| Formula | Symmetry | Case | Functional | Result |
|---|---|---|---|---|
| (11-20) rhombohedral intermetallic Sc4Pt3Ga surface | R-3m | 9.3 Å film | DFT-PBEsol | E_vac − EF 3.65 eV |
| orthorhombic iron nickel telluride Fe2NiTe2 | Ibam | 2D slab, 2 layers | HSE06+D3(BJ) | density of states N(E) averaged over approximately EF ± 0.2 eV 0.201 states/eV per atom; spin polarization ratio near the Fermi energy -3.01 %; maximum local spin moment 3.371 Bohr magnetons |